Simulation summary

We ran r2SCAN+rVV10 on the stannite-type Cu$_{2}$CdGeTe$_{4}$ (101) surface (top layer half a layer of Cd, then Te) and found that its surface energy σ is 0.57 J m⁻².

When the (111) facet of erlichmanite (osmium disulfide) (top layer 3 S, then S) is calculated with r2SCAN meta-GGA, the surface energy σ is 1.82 J m⁻².

We ran r2SCAN meta-GGA on the alpha-sodium hexafluoroarsenate (0001) surface (top layer half a layer of Na, then 3 F) and found that its surface energy σ is 0.28 J m⁻².

We ran r2SCAN meta-GGA on the (10-1) surface of CaBi2O4 (C2/c) (ending in O over O and Ca2Bi2) and found that its surface energy σ is 0.28 J m⁻².

When the LuCoC (103) surface (P4$_{2}$/mmc, tetragonal) (top layer half a layer of Co, then Lu) is calculated with r2SCAN meta-GGA, the surface energy σ is 2.28 J m⁻².

We ran r2SCAN meta-GGA on the (11-20) surface of YPt2Sn (P63/mmc) (ending in YPt2Sn over YPt2Sn) and found that its surface energy σ is 1.34 J m⁻².

We ran r2SCAN meta-GGA on the (110) surface of Dy2NiSn6 (Cmmm) (ending in Sn over Dy) and found that its surface energy σ is 0.95 J m⁻².

We ran r2SCAN meta-GGA on the (001) surface of MgMo3S4 (P-1) (ending in MgS over S) and found that its surface energy σ is 0.50 J m⁻².